Simulation summary

WMo [Cmme], +2% biaxial strain in the (010) plane; DFT (LDA); DOS near EF (about ±0.2 eV): 0.559 states/eV per atom; average Fermi velocity: 7.111 10⁵ m/s
Re2W2Se7Te [No. 6], +3% axial strain in the [100] direction; DFT (LDA); DOS near EF (about ±0.4 eV): 0.169 states/eV per atom